Simulation summary

Formula & Case & Functional & Remark & Log10 of the rate constant of the reaction from the adsorbed state in s⁻¹ (250 °C) \\
\hline
amorphous HfO2 with 6.7 OH per nm² & reaction O-H* + Hf(NMe2)4 → O-Hf(NMe2)3* + HNMe2 (Hf(NMe2)4 = tetrakis(dimethylamido)hafnium) at a full inhibitor layer of p-toluidine (bound by toluidine + OH* → C7H8N* + H2O; 4.2 per nm²), less one molecule per cell,, 1.19 nm² cell, gas at 10 Pa & transition-state theory on rev-vdW-DF2//r2SCAN+rVV10 & not checked against measurements; from a constrained structure, not a true saddle; one patch of a glass that a learned potential made; with estimated vibrations & -19.0 \\
α-cristobalite SiO2(101) surface with 4.9 Si-H groups per nm² & reaction Si-H* + Hf(NEtMe)4 → Si-Hf(NEtMe)3* + HNEtMe (Hf(NEtMe)4 = tetrakis(ethylmethylamido)hafnium), in-plane cell area 1.63 nm², pressure of the gas 10 Pa & transition-state theory on HSE06-D3(BJ)//r2SCAN+rVV10 & r2SCAN+rVV10 missed its lab check on sticking probabilities; with estimated vibrations & -4.0 \\